At the r²SCAN+rVV10 level, the reaction Nb-O + H2S → Nb-SH + H-O of one molecule with one Nb-O bond in Nb<sub>2</sub>O<sub>5</sub> glass (state: product, site: one 3.39 Å bond selected for low TS energy, attacked Nb neighbours: 5 O, leaving O neighbours: 2 Nb, angles to the bond at O: 113°, 134°) (remark: a learned potential made the glass; other bonds change too; the attacked bond doesn't fully break) shows a Bader charge of the attacked Nb of 2.72 e, a Bader charge of the leaving O of -1.26 e, a Bader charge of the molecule's S of -0.48 e and a Bader charge of the transferred H of 0.67 e.